Calculated properties

r2SCAN predicts that CrAs2 in Pnnm, No. 58 (up-down-up-down spin configuration) has a density of electronic states g(E) within roughly 0.4 eV on either side of the Fermi level of 0.351 states/eV per atom, a maximum local spin moment of 1.901 Bohr magnetons and an energy relative to the ferromagnetically initialized state of 91.27 meV per Cr atom.
EAM (force field) gives MoPd4 in R-3m, No. 166 a bulk modulus of 152 GPa.
r2SCAN gives LuNiSi in I41md, No. 109 a density of electronic states g(E) within roughly 0.2 eV on either side of the Fermi level of 0.578 states/eV per atom, an isotropic shear modulus μ (Hill approximation) of 56.74 GPa, an E_VRH of 147.7 GPa, a second-order elastic constant C11 of 190.3 GPa, a second-order elastic constant C12 of 68.51 GPa and a second-order elastic constant C13 of 97.61 GPa.
PET-OMat-S (machine-learned potential) gives CrMnAl2 in P4/mmm, No. 123 a bulk modulus of 113 GPa.